Formula, Case, Functional, Remark, Result
amorphous InGaZnO4 of low density (5.24 g/cm³), "O atom (neighbours Ga at 1.75 Å (which has 3 O), Zn at 1.98 Å (5 O), Zn at 2.01 Å (4 O); 3.06 Å from the defect) at an O vacancy (charge +2; the missing O was bonded to 2 Ga and 1 Zn; nearest metals Ga at 2.3 Å, Ga at 2.8 Å, Zn at 3.4 Å and In at 4.0 Å), 1 eV broadening, energy scale calibrated to ZnO's measured peak", r²SCAN with a full core hole, not checked against measurements; a learned potential made the glass, "O K-edge XANES peak height (absolute cross section, peak 1 of 4) 0.52 Mb; σ_peak (O K-edge, 2nd of 4 peaks) 0.84 Mb; σ_peak (O K-edge XAS, peak 3 of 4) 0.67 Mb; σ_abs at the 4th of 4 O K-edge maxima 0.80 Mb"
Ga-Zn-O in the amorphous phase (Ga:Zn at. ratio 1:1), "O atom (of a hydroxyl; neighbours Zn at 1.91 Å (which has 4 O), Zn at 1.99 Å (4 O), Ga at 2.35 Å (5 O); H at 0.993 Å; 0.99 Å from the defect) at interstitial H (charge +1; as a hydroxyl; nearest metals Zn at 2.2 Å, Zn at 2.5 Å, Ga at 2.7 Å, Zn at 2.7 Å and Ga at 2.8 Å), spectrum broadened by 1 eV, photon energies calibrated using the experimental ZnO peak", r²SCAN with half a core hole, not checked against measurements; a learned potential made the glass; includes a lasting rearrangement of the glass, X-ray absorption cross section at the single peak of the oxygen K edge 1.81 Mb
a-InGaZnO (In:Ga:Zn = 10:1:1), "O atom (of a hydroxyl; neighbours Ga at 1.86 Å (which has 5 O), In at 2.24 Å (6 O); H at 0.996 Å; 1.0 Å from the defect) at interstitial H (charge +1; as a hydroxyl; nearest metals Ga at 2.4 Å, In at 2.6 Å, In at 2.8 Å, In at 2.9 Å and Zn at 3.2 Å), spectrum broadened by 1 eV, photon energies calibrated using the experimental ZnO peak", r²SCAN with a full core hole, not checked against measurements; a learned potential made the glass; includes a lasting rearrangement of the glass, "O K-edge XANES peak height (absolute cross section, peak 1 of 3) 0.97 Mb; σ_peak (O K-edge, 2nd of 3 peaks) 1.67 Mb; σ_peak (O K-edge XAS, peak 3 of 3) 0.34 Mb"
Ga-Zn-O in the amorphous phase (Ga:Zn at. ratio 1:5), "O atom (neighbours Ga at 1.85 Å (which has 4 O), Zn at 1.88 Å (4 O), Zn at 1.91 Å (4 O)), pristine, quenched model 2, 1 eV broadening, energies calibrated against the measured ZnO peak", r²SCAN with half a core hole, not checked against measurements; a learned potential made the glass, "O K-edge XANES peak height (absolute cross section, peak 1 of 3) 1.00 Mb; σ_peak (O K-edge, 2nd of 3 peaks) 0.92 Mb; σ_peak (O K-edge XAS, peak 3 of 3) 0.48 Mb"
a-InGaZnO (In:Ga:Zn = 3:2:1), "O atom (neighbours Ga at 1.89 Å (which has 4 O), In at 2.06 Å (5 O), In at 2.16 Å (6 O)), pristine, quenched model 8, 1 eV broadening, energies calibrated against the measured ZnO peak", LAK with a full core hole on r²SCAN geometries, not checked against measurements; a learned potential made the glass, "O K-edge XANES peak height (absolute cross section, peak 1 of 2) 0.94 Mb; σ_peak (O K-edge, 2nd of 2 peaks) 0.76 Mb"
In-Zn-O in the amorphous phase (In:Zn at. ratio 2:1), "O atom (of a hydroxyl; neighbours In at 2.19 Å (which has 6 O), In at 2.23 Å (5 O), In at 2.23 Å (5 O); H at 0.986 Å; 0.99 Å from the defect) at interstitial H (charge +1; as a hydroxyl; nearest metals Zn at 2.3 Å, In at 2.6 Å, In at 2.7 Å, In at 2.7 Å and In at 2.8 Å), spectrum broadened by 1 eV, photon energies calibrated using the experimental ZnO peak", LAK with a full core hole on r²SCAN geometries, not checked against measurements; a learned potential made the glass; the structure isn't a minimum in HSE06, "O K-edge XANES peak height (absolute cross section, peak 1 of 4) 0.75 Mb; σ_peak (O K-edge, 2nd of 4 peaks) 1.11 Mb; σ_peak (O K-edge XAS, peak 3 of 4) 1.09 Mb; σ_abs at the 4th of 4 O K-edge maxima 0.41 Mb"
Ga-Zn-O in the amorphous phase (Ga:Zn at. ratio 2:1), "O atom (of a hydroxyl; neighbours Zn at 2.03 Å (which has 4 O), Ga at 2.09 Å (5 O), Zn at 2.09 Å (4 O); H at 0.973 Å; 0.97 Å from the defect) at interstitial H (charge +1; as a hydroxyl; nearest metals Ga at 2.3 Å, Zn at 2.5 Å, Zn at 2.5 Å, Ga at 2.9 Å and Ga at 3.1 Å), spectrum broadened by 1 eV, photon energies calibrated using the experimental ZnO peak", r²SCAN with a full core hole, not checked against measurements; a learned potential made the glass, "O K-edge XANES peak height (absolute cross section, peak 1 of 3) 1.71 Mb; σ_peak (O K-edge, 2nd of 3 peaks) 1.01 Mb; σ_peak (O K-edge XAS, peak 3 of 3) 0.51 Mb"
amorphous In-Ga oxide (In:Ga = 1:1), "O atom (neighbours Ga at 1.89 Å (which has 5 O), In at 2.16 Å (6 O), In at 2.20 Å (6 O), In at 2.37 Å (5 O)), defect-free, quenched sample 8, 1 eV broadening, energy scale calibrated to ZnO's measured peak", LAK with a full core hole on r²SCAN geometries, not checked against measurements; a learned potential made the glass, "O K-edge XANES peak height (absolute cross section, peak 1 of 2) 1.24 Mb; σ_peak (O K-edge, 2nd of 2 peaks) 0.75 Mb"
In-Ga-O in the amorphous phase (In:Ga at. ratio 2:1), "O atom (neighbours In at 2.12 Å (which has 5 O), In at 2.20 Å (6 O), In at 2.31 Å (6 O), In at 2.33 Å (5 O)), pristine, quenched model 1, 1 eV broadening, energies calibrated against the measured ZnO peak", r²SCAN with a full core hole, not checked against measurements; a learned potential made the glass, "O K-edge XANES peak height (absolute cross section, peak 1 of 3) 1.36 Mb; σ_peak (O K-edge, 2nd of 3 peaks) 0.98 Mb; σ_peak (O K-edge XAS, peak 3 of 3) 0.45 Mb"
a-InGaZnO (In:Ga:Zn = 1:1:2), "O atom (neighbours Zn at 1.89 Å (which has 4 O), In at 2.12 Å (6 O), In at 2.13 Å (6 O)), pristine, quenched model 8, 1 eV broadening, energies calibrated against the measured ZnO peak", r²SCAN with half a core hole, not checked against measurements; a learned potential made the glass, "O K-edge XANES peak height (absolute cross section, peak 1 of 4) 0.76 Mb; σ_peak (O K-edge, 2nd of 4 peaks) 0.90 Mb; σ_peak (O K-edge XAS, peak 3 of 4) 0.84 Mb; σ_abs at the 4th of 4 O K-edge maxima 0.55 Mb"
a-InGaZnO (In:Ga:Zn = 5:1:3), "O atom (neighbours Zn at 1.92 Å (which has 4 O), In at 2.06 Å (5 O), In at 2.18 Å (5 O), In at 2.59 Å (4 O); 3.6 Å from the defect) at an O vacancy (charge 0; the missing O was bonded to 2 In, 1 Ga and 1 Zn; nearest metals In at 1.7 Å, In at 1.9 Å, Zn at 2.6 Å, Ga at 3.2 Å and Ga at 3.3 Å), spectrum broadened by 1 eV, photon energies calibrated using the experimental ZnO peak", r²SCAN with half a core hole, not checked against measurements; a learned potential made the glass, "O K-edge XANES peak height (absolute cross section, peak 1 of 4) 0.91 Mb; σ_peak (O K-edge, 2nd of 4 peaks) 0.73 Mb; σ_peak (O K-edge XAS, peak 3 of 4) 0.86 Mb; σ_abs at the 4th of 4 O K-edge maxima 0.44 Mb"
Ga2O3 in the amorphous phase, "O atom (neighbours Ga at 1.84 Å (which has 4 O), Ga at 1.99 Å (4 O), Ga at 2.03 Å (5 O)), pristine, quenched model 5, 1 eV broadening, energies calibrated against the measured ZnO peak", r²SCAN with half a core hole, not checked against measurements; a learned potential made the glass, "O K-edge XANES peak height (absolute cross section, peak 1 of 2) 0.98 Mb; σ_peak (O K-edge, 2nd of 2 peaks) 1.27 Mb"
a-InGaZnO (In:Ga:Zn = 4:2:3), "O atom (of a hydroxyl; neighbours In at 2.15 Å (which has 5 O), In at 2.34 Å (6 O), In at 2.52 Å (5 O); H at 0.978 Å; 0.98 Å from the defect) at interstitial H (charge +1; as a hydroxyl; nearest metals In at 2.6 Å, In at 2.7 Å, In at 2.8 Å, In at 2.9 Å and Ga at 3.1 Å), spectrum broadened by 1 eV, photon energies calibrated using the experimental ZnO peak", LAK with a full core hole on r²SCAN geometries, not checked against measurements; a learned potential made the glass, "O K-edge XANES peak height (absolute cross section, peak 1 of 2) 1.15 Mb; σ_peak (O K-edge, 2nd of 2 peaks) 0.42 Mb"
a-InGaZnO (In:Ga:Zn = 2:1:3), "O atom (neighbours Zn at 1.94 Å (which has 4 O), Zn at 1.94 Å (5 O), Zn at 2.10 Å (4 O), In at 2.19 Å (6 O)), pristine, quenched model 6, 1 eV broadening, energies calibrated against the measured ZnO peak", r²SCAN with half a core hole, not checked against measurements; a learned potential made the glass, "O K-edge XANES peak height (absolute cross section, peak 1 of 4) 0.81 Mb; σ_peak (O K-edge, 2nd of 4 peaks) 1.12 Mb; σ_peak (O K-edge XAS, peak 3 of 4) 1.07 Mb; σ_abs at the 4th of 4 O K-edge maxima 0.57 Mb"
amorphous In-Ga-Zn oxide (In:Ga:Zn = 1:4:1), "O atom (neighbours Ga at 1.92 Å (which has 6 O), Ga at 2.04 Å (5 O), In at 2.12 Å (6 O), In at 2.28 Å (6 O)), defect-free, quenched sample 8, 1 eV broadening, energy scale calibrated to ZnO's measured peak", LAK with a full core hole on r²SCAN geometries, not checked against measurements; a learned potential made the glass, "O K-edge XANES peak height (absolute cross section, peak 1 of 3) 1.21 Mb; σ_peak (O K-edge, 2nd of 3 peaks) 0.89 Mb; σ_peak (O K-edge XAS, peak 3 of 3) 0.99 Mb"
In-Ga-O in the amorphous phase (In:Ga at. ratio 1:2), "O atom (neighbours Ga at 1.86 Å (which has 4 O), Ga at 1.93 Å (4 O), Ga at 2.00 Å (5 O)), pristine, quenched model 6, 1 eV broadening, energies calibrated against the measured ZnO peak", r²SCAN with a full core hole, not checked against measurements; a learned potential made the glass, "O K-edge XANES peak height (absolute cross section, peak 1 of 3) 1.50 Mb; σ_peak (O K-edge, 2nd of 3 peaks) 0.86 Mb; σ_peak (O K-edge XAS, peak 3 of 3) 0.55 Mb"